Q: What does LDA+U give for Zn₂Mg₃S₂SeTe₂ (Cm, No. 8) (remark: doubtful: it includes the strain energy of another functional's geometry)?
A: The ΔH_mix relative to Zn₅S₂SeTe₂ (Cm) and Mg₅S₂SeTe₂ (Cm) is 40.69 meV per atom.